{"formula": "Ba2RhOF6", "sg": "Cc", "xc": "HSE06", "electronic dielectric constant": 7.99, "n": 2.83, "birefringence δ": 2.706, "normal-incidence reflectance below the band gap": 0.228, "electronic polarizability α_e [Å³ per formula unit]": 25.7}
{"formula": "orthorhombic Y3MoO7", "sg": "C222_1, orthorhombic", "xc": "r2SCAN+U and HSE06", "remark": "has imaginary modes", "electronic dielectric constant": 4.42, "n": 2.10, "birefringence δ": 0.048, "normal-incidence reflectance below the band gap": 0.126, "electronic polarizability α_e [Å³ per formula unit]": 18.3, "highest polar LO phonon frequency [cm⁻¹]": 815}
{"formula": "orthorhombic Ga2SnO4", "sg": "Ama2, orthorhombic", "xc": "r2SCAN", "electronic dielectric constant": 3.93, "ε_0 − ε_∞": 11.0, "n": 1.98, "birefringence δ": 0.081, "normal-incidence reflectance below the band gap": 0.108, "electronic polarizability α_e [Å³ per formula unit]": 12.3}
{"formula": "Li2Ba3V2O7Cl4", "sg": "C2/m", "xc": "HSE06", "electronic dielectric constant": 3.13, "n": 1.77, "birefringence δ": 0.041, "normal-incidence reflectance below the band gap": 0.077, "electronic polarizability α_e [Å³ per formula unit]": 33.2}